DFT results

PBEsol predicts that hexagonal HfN6Ti5 (P-6m2, hexagonal) has a lowest optical phonon at the zone centre (negative if imaginary) of 80.51 cm⁻¹, a resistivity from phonons at 300 K (in the basal plane) of 29.12 μΩ cm, a resistivity from phonons at 300 K (along c) of 9.872 μΩ cm, an electron-phonon coupling constant λ of 0.398 and an electrons' mean free path at 300 K of 7.315 nm.
r2SCAN predicts that monoclinic AsGa3N3Sb (Cm, monoclinic) has a lowest optical phonon at the zone centre (negative if imaginary) of 75.19 cm⁻¹.
PBEsol predicts that NbRhCu4 (F-43m) has a lowest optical phonon at the zone centre (negative if imaginary) of 98.14 cm⁻¹, an electron-phonon coupling constant λ of 0.138 and an electrons' mean free path at 300 K of 14.39 nm.
HSE06 predicts that orthorhombic KNaS (Pnma, orthorhombic) (in the KCuS lattice) has a lowest optical phonon at the zone centre (negative if imaginary) of -119.2 cm⁻¹.
PET-OMat-S (machine-learned potential) gives rhombohedral YFO (R-3c, rhombohedral) a lowest optical phonon at the zone centre (negative if imaginary) of -136.7 cm⁻¹.
r2SCAN+D3(BJ) predicts that rhombohedral ordered Ba0.5Sr0.5SO4 (R-3, rhombohedral) (in the BaSrSe2O8 lattice) has a lowest optical phonon at the zone centre (negative if imaginary) of 57.70 cm⁻¹, a mean electronic relative permittivity of 2.510, a long-wavelength refractive index (mean over directions) of 1.584 and a birefringence (extraordinary less ordinary index) of -0.026.
LDA predicts that chalcopyrite CdSnAs2 (I-42d) (+3% uniaxial strain along [110]) has a lowest optical phonon at the zone centre (negative if imaginary) of 44.43 cm⁻¹.
PBEsol gives trigonal Al3AsP2 (P3m1, trigonal) (at 2 GPa) a lowest optical phonon at the zone centre (negative if imaginary) of 72.32 cm⁻¹, a mean lattice thermal conductivity at 300 K of 45.81 W/(m K), a lattice thermal conductivity across the c axis at 300 K of 51.43 W/(m K), a lattice thermal conductivity along the c axis at 300 K of 34.58 W/(m K) and a mean lattice thermal conductivity at 300 K with a single isotope of each element of 45.81 W/(m K).